* ThGe2 (space group Cmmm), (100) surface, 8.0 Å film: DFT-PBEsol calculated electronic band gap 0.0 eV
* Heusler Ni2MnSb, tin-for-antimony substitution, 1 out of 8: DFT-PBEsol unit cell dimension a 5.967 Å, ⟨dNN⟩ (dopant site, 8-fold coordination) 2.614 Å, relative change in volume per atom -0.108 %